{"compound": "BiIn3Se", "space_group": "P2_1/m", "method": "r2SCAN+rVV10", "shear modulus [GPa]": 16, "Young's modulus [GPa]": 39}
{"compound": "La12CuIr5O36", "space_group": "P-1", "method": "r2SCAN", "shear modulus [GPa]": 37, "Young's modulus [GPa]": 96}
{"compound": "Fe5LaCa2Ba2O13", "space_group": "Ima2", "method": "r2SCAN+U", "shear modulus [GPa]": 67, "Young's modulus [GPa]": 172}
{"compound": "CdInAsTe", "space_group": "Pmc21", "method": "r2SCAN+rVV10", "shear modulus [GPa]": 20, "Young's modulus [GPa]": 52}
{"compound": "V2Nb3Ta2B4C4", "space_group": "Immm", "method": "r2SCAN", "shear modulus [GPa]": 230, "Young's modulus [GPa]": 553}
{"compound": "SnGe6Si", "space_group": "P-42m", "method": "r2SCAN+rVV10", "shear modulus [GPa]": 50, "Young's modulus [GPa]": 122}
{"compound": "tin ditelluride", "space_group": "Pa-3", "method": "r2SCAN", "shear modulus [GPa]": 4, "Young's modulus [GPa]": 12}
{"compound": "In4Rh2Hf5", "space_group": "Pbam", "method": "r2SCAN", "shear modulus [GPa]": 64, "Young's modulus [GPa]": 163}
{"compound": "Mg24Sr5Si18", "space_group": "Cmmm", "method": "LDA", "shear modulus [GPa]": 40, "Young's modulus [GPa]": 98}
{"compound": "VSiO9P2", "space_group": "P4/ncc", "method": "r2SCAN+U", "shear modulus [GPa]": 48, "Young's modulus [GPa]": 99}
{"compound": "Ni5Co", "space_group": "P-6m2", "method": "r2SCAN", "shear modulus [GPa]": 96, "Young's modulus [GPa]": 251}
{"compound": "Ga4As3N", "space_group": "P-43m", "method": "r2SCAN", "shear modulus [GPa]": 52, "Young's modulus [GPa]": 131}
{"compound": "AgSb2O6", "space_group": "Imma", "method": "r2SCAN", "shear modulus [GPa]": 61, "Young's modulus [GPa]": 157}
{"compound": "Mg2PtO4", "space_group": "I-42d", "method": "r2SCAN", "shear modulus [GPa]": 64, "Young's modulus [GPa]": 169}
{"compound": "TaW2Pt2", "space_group": "P4/mmm", "method": "r2SCAN", "shear modulus [GPa]": 92, "Young's modulus [GPa]": 249}
{"compound": "zirconium silicon selenide", "space_group": "P4/nmm", "method": "r2SCAN+rVV10", "shear modulus [GPa]": 73, "Young's modulus [GPa]": 179}